## chlorinated monoclinic HfO2(-111), with 9.2 Cl per nm², ligand transfer Cl* + HCOOH → HCOO* + HCl, which hands HCOO to a top Hf atom (originally bonded to 4 O and 3 Cl), 1.31 nm² cell
ωB97M-V//r2SCAN+rVV10 results
remark: not checked against measurements; a far lower form of the product probably exists; includes the strain of a crowded layer
reaction energy before product desorption, relative to the separated reactants: 0.61 eV

## dissociation of adsorbed CH3CH(CH3)OH into adsorbed CH3CH(CH3)O and H on Co(0001)
optB88-vdW//rev-vdW-DF2 results
remark: not checked against measurements
energy change of the surface reaction, each species adsorbed on its own: -0.87 eV

## surface step Ni(CH2CHCH2)* + O* → Ni* + CH2CHCH2O* on the Ni(111) surface
r2SCAN+rVV10//rev-vdW-DF2 results
remark: this method puts whole depositions too far uphill
energy change of the surface reaction, each species adsorbed on its own: 0.54 eV

## OH-terminated α-cristobalite SiO2(101) with 4.9 OH nm⁻² as single silanols, reaction O-SiH2(NHtBu)* + O → O-SiH(NHtBu)* + OH (hydrogen abstraction by a radical; following O-H* + SiH2(NHtBu)2 → O-SiH2(NHtBu)* + tBuNH2; the grafted Si is bonded to one O of the surface), A_cell = 1.63 nm²
HSE06-D3(BJ)//r2SCAN+rVV10 results
remark: not checked against measurements
ΔE from infinitely separated reactants to infinitely separated products: -0.59 eV
ΔE (separated reactants → adsorbed products, before desorption): -0.75 eV
E_des of the gas-phase product: 0.16 eV

## bare wurtzite ZnO(10-10), etch step *Zn + *OH + HBr(g) → *Zn-Br + H2O(g) (HBr turning OH into H2O; once the site has reacted with 1 HBr), 1.34 nm² cell
RPBE//r2SCAN+rVV10 results
remark: not checked against measurements
relative energy of the separated products (separated reactants = 0): -0.23 eV

## surface step Zr(CH3CH(CH2)CH3)I3* → ZrI3* + CH3CH(CH2)CH3* on ZrAl3(110) (D023 structure, Al-terminated)
rev-vdW-DF2 results
remark: this method puts whole depositions too far uphill
energy change of the surface reaction, each species adsorbed on its own: 0.17 eV

## reaction Cu(hfac)(vtms)* + H* → Cu(vtms)* + Hhfac* on Al/Cu-terminated θ-CuAl2(101), Hhfac: hexafluoroacetylacetone (enol), hfac: hexafluoroacetylacetonate, vtms: vinyltrimethylsilane, SiC5H12
optB88-vdW//rev-vdW-DF2 results
remark: this method puts whole depositions too far uphill
energy change of the surface reaction, each species adsorbed on its own: -0.09 eV

## a-InGaZnO4, reaction In-O + HF → In-F + H-O of one molecule with one In-O bond, single 2.12 Å bond chosen for low E_TS, 6 O around the attacked In, 1 Zn and 2 In around the leaving O, whose other bonds make 116° and 138° with this one
PBE0-D3(BJ) on r2SCAN+rVV10 geometries results
remark: the same calculation in r2SCAN+rVV10 missed its lab check on reaction energies; a learned potential made the glass; other bonds change too; the search is unsure in glasses with a metal; the molecule falls apart with no barrier; the attacked bond doesn't fully break
Δ_rE relative to the infinitely separated molecule and glass, negative if exoergic: -0.86 eV